Simulation summary

crystal; symmetry; system; method; remark; result
N2 on hydroxylated hexagonal La2O3(0001) at 10.0 OH nm⁻²; -; molecular adsorption, coverage 0.83 nm⁻²; rev-vdW-DF2//r²SCAN+rVV10; "not checked against measurements; one of several forms of this termination; the surface is metastable, as it has a lower form"; E_ads (negative for stable adsorption) -0.15 eV
one added water molecule (whole or as two hydroxyls) in amorphous In-Zn oxide (In:Zn = 1:2); -; at a site beside a void where it rests at charge 0 as two hydroxyls, with O bonded to Zn at 2.07 Å, Zn at 2.09 Å, In at 2.19 Å, and O bonded to Zn at 2.17 Å, In at 2.20 Å, Zn at 2.21 Å, Fermi level at the conduction band minimum, against water vapour; DD-PBE0; "a learned potential made the glass; not checked against measurements, and a related check on crystals missed; without dispersion; one site in one model"; formation energy in charge state 0 -0.76 eV
Hf0.5Zr0.5O2:Sr (Pca2₁, 3.12% cation-site substitution, 1.56% of O sites vacant for charge balance); -; Zr16Hf15SrO63 SQS (one configuration), (001) film, in-plane strain -3% biaxial, single domain, long axis labelled 1, polarization axis labelled 3 with its sense taken from the fluorite parent; LDA; not checked against measurements; "e31 -0.29 C/m2; e32 -1.98 C/m2; e15 0.09 C/m2; e24 0.86 C/m2"
interstitial Cl in amorphous In-Zn oxide (In:Zn = 1:3); -; at a site where it rests at charge -1 as a chloride ion, with Cl bonded to Zn at 2.49 Å, In at 2.83 Å, Fermi level at the conduction band minimum, against ½Cl2; HISS; "a learned potential made the glass; not checked against measurements; one site in one model"; formation energy in charge state -1 -1.18 eV
gas-phase reaction InF3(SMe2) → InF3 + Me2S; -; -; a collision-limit estimate on PBE0-D3(BJ); not checked against measurements; "log10 k∞ (s⁻¹), upper bound, 200 °C 3.4; log10 k∞ (s⁻¹), upper bound, 300 °C 5.8; log10 k∞ (s⁻¹), upper bound, 400 °C 7.5"
Mo(cyclo[C(CHCH3)CHCHCHCHCH])(PhEt) adsorbed on Mo(111); -; PhEt: ethylbenzene; r²SCAN+rVV10//rev-vdW-DF2; the same calculation in rev-vdW-DF2 missed its lab check; formation energy (reference species: Mo(s), CH4(g), H2(g)) 12.46 eV
aqueous Si(SiH3)(OH)2-SiH3 + H2O reaction assisted by HF (Si–Si cleavage in a cluster model of silicon); -; 3 additional explicit waters, etchant concentration 1 mol/L, associative mechanism, alternative to the lowest-energy path located; ωB97M-V/C-PCM//B3LYP-D4; this method missed its lab check; overall free-energy barrier ΔG‡ (25 °C, largest climb from the reactants or any earlier minimum) 112.5 kJ/mol
pseudomorphic Pt on Rh(110); -; -; RPBE; the same calculation in r2SCAN+rVV10 missed its lab check on wetting; "energy change per atom on transferring metal from its unstrained bulk to monolayer 1 (negative when it wets) -0.32 eV; ΔE per atom for adding monolayer 2 from unstrained bulk metal -0.06 eV; ΔE per atom for adding monolayer 3 from unstrained bulk metal 0.05 eV; Δγ for the first monolayer, bulk-metal reference -0.48 J/m2; binding energy per atom of the first monolayer relative to free atoms (positive = bound) 5.15 eV; subsurface burial energy of the first monolayer, per atom (negative if burial is favored) 0.21 eV"
bare Ru(0001); -; "reaction RuCp2 → C10H9Ru* + H* (by C-H scission; RuCp2 = bis(cyclopentadienyl)ruthenium) at a full inhibitor layer of acetylacetone (enol) (bound by Hacac → C5H7O2* + ½ H2; 2.5 per nm²), less one molecule per cell,, 1.57 nm² cell, gas at 10 Pa"; transition-state theory on optB88-vdW//r²SCAN+rVV10; "not checked against measurements; with estimated vibrations"; "Arrhenius activation energy referenced to the adsorbed state at 250 °C 0.32 eV; lg(k/s⁻¹) for the reaction starting from the adsorbed state, 250 °C 9.0; decadic logarithm of the reverse reaction rate constant, k in s⁻¹, at 250 °C 10.4; log10 of the reactive uptake coefficient at 250 °C -0.3"
N occupying the oxygen site in underdense a-InGaZnO4 (ρ = 4.75 g cm⁻³); -; O site originally coordinated by Ga (1.80 Å) and two Zn (1.91 and 2.10 Å); DD-PBE0; "a learned potential made the glass; not checked against measurements, and a related check on crystals missed; a single hole may be bound too weakly; one site in one model"; "donor level (+/0) below Ec 2.09 eV; acceptor level (0/−) below Ec 1.08 eV; donor level (+/0) above Ev 2.16 eV; acceptor level (0/−) above Ev 3.18 eV"
diamond cubic Si; Fd-3m; interstitial C, charge -1, spin 1/2, about Cs symmetry, nucleus: Si with 1 C at 1.80 Å and 3 Si at 2.33 to 2.44 Å, 3.02 Å from the atom with the most spin; r²SCAN on HSE06 geometries; -; N↑ − N↓ in the atom's Voronoi cell 0.017 electrons
alpha-quartz silicon dioxide; -; F in an interstitial position (F(i)), ground-state configuration along the migration path; GGA-PBEsol; "a rival form or path lies close; not checked against measurements"; "relaxation volume for q = -1, EF at the VBM 24.6 Å3; charge-state -1 relaxation volume, Fermi level pinned to the conduction band edge 12.1 Å3"
beta-silicon nitride; P6_3/m; O-O pair (O(i)–O(i)), lowest formation energy configuration for each q; HSE; not checked against measurements; "ΔE^f (q = -2, EF = Ev, hydrostatic, ΔV/V0 = -1.5%) 274 meV; ΔE^f (q = -2, EF = Ev, hydrostatic, ΔV/V0 = +1.5%) -279 meV; ΔE_form (-2% biaxial strain, (001) plane, q = -2, EF at VBM) 558 meV; ΔE_form (+2% biaxial strain, (001) plane, q = -2, EF at VBM) -661 meV; change in defect formation energy at -1% strain under uniaxial stress along [100] for charge state -2, most favorable orientation, Fermi level at the VBM 10 meV; change in defect formation energy at +1% strain under uniaxial stress along [100] for charge state -2, most favorable orientation, Fermi level at the VBM -176 meV"
isolated neutral Kr–Rh atom pair; -; μ < 0 if Rh is δ−, lowest-energy electronic solution found; scalar-relativistic r²SCAN; -; "μ(R = 0.7 Å) 0.23 D; μ(R = 0.8 Å) -1.03 D; μ(R = 0.9 Å) -0.73 D; μ(R = 1 Å) 0.12 D; μ(R = 1.1 Å) 0.79 D; μ(R = 1.2 Å) 0.68 D"
In-Ga-O in the amorphous phase (In:Ga at. ratio 1:2); -; O atom (bonded to 3 Ga at 1.87 to 1.99 Å), pristine structure from quench run 2; r²SCAN; "such values missed their lab check; a learned potential made the glass"; "C_Q(¹⁷O) 3.63 MHz; EFG asymmetry parameter η 0.51"
reaction of SiH(NH2)2-NHSiH3 (H-rich nitride or polysilazane model cluster) with liquid water to break the Si–N bond; -; pure water, 3 explicit water molecules added, via the associative pathway; B3LYP-D4/C-PCM; "this method missed its lab check; ωB97M-V's Si-N barriers are far below those from measured etch rates"; G(top) − G(bottom) at 25 °C for the two points that set the ωB97M-V barrier 69.8 kJ/mol
gaseous Fe(CO)5⁺; -; doublet, cation of: pentacarbonyliron; ωB97X-D3(BJ); -; "smallest iron–carbon internuclear separation (central atom to ligand) 1.894 Å; maximum Fe–C distance (central atom to ligand) 1.940 Å; smallest ∠(C–Fe–C) 89 degrees; maximum C-Fe-C angle 168 degrees"
an extra Sr atom in hydrogenated amorphous silicon carbonitride (SiCN:H) with 39% H; -; charge 0, mean over cells; DD-PBE0 on r²SCAN geometries; "not checked against measurements; the glass is a bond-switching model; a lower path may be missing"; activation barrier for moving 10 Å from the ground-state site 2.66 eV
Al2O3/In0.5Ga0.5As(001) stack (cation-terminated substrate); -; "Al atom (bonded to 5 O at 1.74 to 2.13 Å; 3.5 Å from the defect's centre; 5.2 Å into the amorphous Al2O3 from the interface) at an O vacancy (charge +2; 5.8 Å into the amorphous Al2O3 from the interface) in a stack"; HSE06 ΔSCF; "atoms' shifts narrowly missed their lab check; one small model of the interface; the alloy is an ordered stand-in; atoms move off their sites; the frozen core made Al's shifts 12% off in test molecules"; core-level shift (CLS) of Al 2p from its mean binding energy inside the pristine (defect-free) amorphous Al2O3 0.51 eV
TiSi (titanium monosilicide); Pnma; W at the Ti position (W(Ti)); LAK + defect scattering theory; "not checked against measurements; only the initial slope, as a whole at.% may add far less"; isotropic average of the dilute-limit defect resistivity per at.% 25.3 μΩ cm per at.%
gas-phase dissociative electron attachment e⁻ + In(vinyl)2 → In(vinyl)⁻ + C2H3; -; -; r²SCAN-D4//ωB97X-D3(BJ); not checked against measurements; 0 K thermochemical threshold energy 0.95 eV
amorphous In-Zn oxide (In:Zn = 1:1); -; "Zn atom (bonded to 4 O; 3.55 Å from the defect) at interstitial H (charge -1; as a hydroxyl; nearest metals Zn at 2.4 Å, Zn at 2.5 Å, In at 2.5 Å, In at 2.6 Å and In at 2.7 Å)"; r²SCAN; "such values missed their lab check; a learned potential made the glass; it may ionize in a larger cell; metals trap two of the electrons, and in HSE06 such forms are almost never as stable as charge +1; includes a lasting rearrangement of the glass"; "⁶⁷Zn NMR quadrupolar coupling parameter C_Q 25.2 MHz; EFG asymmetry parameter η 0.46"
a-Ta2O5 with 4.7 OH/nm²; -; "reaction O-Hf(C5H5)(NMe2)2* + H2O → O-Hf(C5H5)(NMe2)(OH)* + HNMe2 (co-reactant's ligand exchange; following O-H* + HfCp(NMe2)3 → O-Hf(C5H5)(NMe2)2* + HNMe2; the grafted Hf is bonded to one O of the surface), periodic surface cell, 1.27 nm²"; ωB97M-V//r²SCAN+rVV10; "not checked against measurements; one patch of a glass that a learned potential made"; "adsorption energy prior to reaction, negative for binding -0.82 eV; E_rxn at the most stable site found (separated products vs. separated reactants) -1.14 eV"
*CH3N(CH3)CHCHN(CH3)CH3 → *CH3N(CH3)CHCN(CH3)CH3 + *H over Co(0001); -; -; RPBE//rev-vdW-DF2; -; transition-state level on the energy profile, with the gas-phase reactant as zero 0.88 eV
Mg in place of one Si atom in the top plane of the Si-terminated C54-TiSi2(111) surface; -; axes a < b < c, Mg relaxes off the site; rev-vdW-DF2; "this method missed its lab check on pure metals; the clean surface is partly reconstructed"; "E_f(Mg_Si) with respect to solid Mg and Si 0.17 eV; impurity segregation energy, E(this site) − E(same site type 4.4 Å deep) -1.18 eV"
HfO2 (hafnia); Pca2_1; Ag in an interstitial position (Ag(i)); G0W0@r²SCAN + r²SCAN relaxation energies; "a lower state may be missing; less sure for a partly filled d or f shell; the carriers may be the host's own; the host's gap may be too narrow; not converged with the cell's size; not checked against measurements"; "triple donor level (3+/2+) above Ev 0.73 eV; double donor level (2+/+) above Ev 1.23 eV; transition level (+/−) above Ev 4.59 eV"
gas-phase ligand exchange Rh(MeCp)(chd) + AlH3 → RhH(chd) + AlH2(MeCp); -; chd: 1,3-cyclohexadiene; PW6B95-D3(BJ)//ωB97X-D3(BJ); "not checked against measurements; one step's saddle wasn't found in DFT"; H(TS) − ΣH(isolated starting reactants) at 298 K for step 1 of 2 on the singlet path 2.5 kJ/mol
O vacancy near the amorphous Al2O3/amorphous InGa3Zn2O8 interface; -; 5.1 Å into the amorphous Al2O3 from interface 2, total charge 0, reaction: the O vacancy + H2 → 2 H on its cations; r²SCAN; "one path at one site in one model; the reactants have a lower arrangement; only H's modes are counted; not checked against measurements"; "zero-point energy correction to the forward activation energy, with hydrogen -0.054 eV; change in forward barrier height due to zero-point energy, deuterated -0.039 eV; ΔZPE‡_rev (H) -0.077 eV; zero-point vibrational energy correction to the reverse activation barrier, deuterium isotope -0.055 eV; ZPE correction to the reaction energy (H) 0.023 eV; zero-point energy contribution to ΔE of reaction, with deuterium 0.016 eV"
SiF2/Ge(100) adsorption system, bare p(2×2) substrate with buckled dimers; -; molecular adsorption, coverage 0.78 nm⁻²; RPBE-D3//r²SCAN+rVV10; the same calculation in r2SCAN+rVV10 missed its lab check; E_ads (negative for stable adsorption) -1.48 eV
Cl-covered Cu(111) at a coverage of 9.1 Cl atoms/nm², starting from the clean surface; -; removal of one surface atom as CuCl(g), 0.66 nm^2 surface supercell; rev-vdW-DF2//r²SCAN+rVV10; "not checked against measurements; an upper bound"; energy of removal at the most favourable site found, using surface ligands where any are needed 1.94 eV
ZrO2(-111) (monoclinic, hydroxylated, bridging OH at 4.5 nm⁻²); -; "O atom (bonded to Mo; accepting an H bond from O) of intact adsorbed MoO2Cl2, adsorbed at an areal density of 0.75/nm²"; HSE06 ΔSCF on r²SCAN+rVV10 geometries; "not checked against measurements; a bond of the surface opens"; O 1s core-level shift with respect to Mo-bound O in gaseous MoO2Cl2 -2.70 eV
an adatom of H on free-standing monolayer GeSe (puckered); -; -; r²SCAN+rVV10; "one charge is never the lowest in HSE06 (negative U); such values missed their lab check"; "donor level (+/0) above Ev 0.89 eV; donor level (+/0) below Ec 0.71 eV; (+1/0) transition level referenced to vacuum -4.09 eV; acceptor level (0/−) above Ev 0.76 eV; acceptor level (0/−) below Ec 0.85 eV; (0/-1) transition level referenced to vacuum -4.23 eV"